DFT results

Calculations on an isolated Y adatom on fully H-terminated diamond(111), one H per top C atom with transition-state theory on rev-vdW-DF2 (remark: the same calculation in r2SCAN+rVV10 missed its lab check on barriers; the prefactor is assumed, and may be tenfold off; only a scale, as the barrier is under 3 kT) yield a rate per path of hopping in the easiest direction (25 °C) of 6e+12 s⁻¹, a rate per path of hopping in the easiest direction (100 °C) of 7.5e+12 s⁻¹, a rate per path of hopping in the easiest direction (250 °C) of 1.1e+13 s⁻¹ and a rate per path of hopping in the easiest direction (400 °C) of 1.4e+13 s⁻¹.
With transition-state theory on RPBE with PBEsol's prefactor, we obtain for an individual Pb atom on the (0001) surface of Hf (remark: the same calculation in r2SCAN+rVV10 missed its lab check on barriers; the slab's magnetism may be an artefact; only a scale, as the barrier is under 3 kT) a rate per path of hopping in the easiest direction (250 °C) of 7.8e+10 s⁻¹ and a rate per path of hopping in the easiest direction (400 °C) of 1.4e+11 s⁻¹.
Calculations on a single Ga adatom on 1L-MoTe2 with transition-state theory on rev-vdW-DF2 with r2SCAN+rVV10's prefactor (remark: the same calculation in r2SCAN+rVV10 missed its lab check on barriers; only a scale, as the barrier is under 3 kT) yield a rate per path of hopping in the easiest direction (400 °C) of 4.6e+11 s⁻¹.
With transition-state theory on r2SCAN+rVV10 with PBEsol's prefactor, we obtain for an individual Ag atom on the (0001) surface of Zr (remark: this method missed its lab check on barriers; the slab's magnetism may be an artefact; only a scale, as the barrier is under 3 kT) a rate per path of hopping in the easiest direction (25 °C) of 1.1e+11 s⁻¹, a rate per path of hopping in the easiest direction (100 °C) of 1.8e+11 s⁻¹, a rate per path of hopping in the easiest direction (250 °C) of 3.2e+11 s⁻¹ and a rate per path of hopping in the easiest direction (400 °C) of 4.4e+11 s⁻¹.
Calculations on a single adatom of Co on the Cu(111) substrate capped with one pseudomorphic Pd layer with transition-state theory on r2SCAN+rVV10 (remark: not checked against measurements; a lower site may have been missed; the adatom is metastable, as it's lower once it enters or rearranges the surface; the adatom is partly embedded, or the surface buckles under it; the added element's arrangement is assumed) yield a rate per path of hopping in the easiest direction (25 °C) of 1.6e+09 s⁻¹, a rate per path of hopping in the easiest direction (100 °C) of 6.9e+09 s⁻¹, a rate per path of hopping in the easiest direction (250 °C) of 3.6e+10 s⁻¹ and a rate per path of hopping in the easiest direction (400 °C) of 9e+10 s⁻¹.
Calculations on one Fe atom adsorbed on a monolayer of h-BN with transition-state theory on PBEsol with r2SCAN+rVV10's prefactor (remark: the same calculation in r2SCAN+rVV10 missed its lab check on barriers; only a scale, as the barrier is under 3 kT) yield a rate per path of hopping in the easiest direction (100 °C) of 1e+11 s⁻¹, a rate per path of hopping in the easiest direction (250 °C) of 2.2e+11 s⁻¹ and a rate per path of hopping in the easiest direction (400 °C) of 3.5e+11 s⁻¹.
With transition-state theory on r2SCAN+rVV10, we obtain for a single Ag atom adsorbed on Al(111) at a biaxial strain of −3% (remark: not checked against measurements; only a scale, as the barrier is under 3 kT) a rate per path of hopping in the easiest direction (25 °C) of 8.8e+10 s⁻¹, a rate per path of hopping in the easiest direction (100 °C) of 1.5e+11 s⁻¹, a rate per path of hopping in the easiest direction (250 °C) of 2.8e+11 s⁻¹ and a rate per path of hopping in the easiest direction (400 °C) of 3.9e+11 s⁻¹.
With transition-state theory on RPBE with PBEsol's prefactor, we obtain for an isolated Al adatom on Ti(0001) under 1.5% biaxial tensile strain (remark: not checked against measurements) a rate per path of hopping in the easiest direction (25 °C) of 7.7e+10 s⁻¹ and a rate per path of hopping in the easiest direction (100 °C) of 1.7e+11 s⁻¹.